Compound & Space group & System & Theory & DOS within ~0.4 eV of E$_{F}$ [states/eV per atom] \\
\hline
Si$_{8}$C$_{7}$Ge & P3m1, #156 & pressure: 4 GPa & DFT-LDA & 0.111 \\